Task: estimate the r2SCAN result for La4BiSbO4 in Cmmm.
Answer: heat of formation -2.95 eV atom⁻¹

Q: What does HSE06 give for tetragonal Hg2SSe in No. 122?
A: The heat of formation is -0.28 eV atom⁻¹.

Q: What does r²SCAN+rVV10 give for tetragonal Sr2Ge3Al5 in No. 115?
A: The heat of formation is -0.25 eV atom⁻¹.

Q: What does HSE06 give for BaRu2Cd in R-3m?
A: The heat of formation is 0.32 eV atom⁻¹.

Q: What does LDA give for cubic Mg3ZnO4 in No. 221?
A: The heat of formation is -2.81 eV atom⁻¹.

Task: estimate the r²SCAN+rVV10 result for monoclinic ZrGe2S2Se4 in No. 5 (remark: doubtful: it relaxed to a cell whose proportions differ from the given one's by over 8%).
Answer: heat of formation -0.62 eV atom⁻¹

Q: What does TM give for tetragonal Mo5GeSi4 in No. 123 (remark: doubtful: it includes the strain energy of another functional's geometry)?
A: The heat of formation is -0.20 eV atom⁻¹.

Task: estimate the PBEsol result for trigonal CaLa2Te3 in No. 164.
Answer: heat of formation -1.61 eV atom⁻¹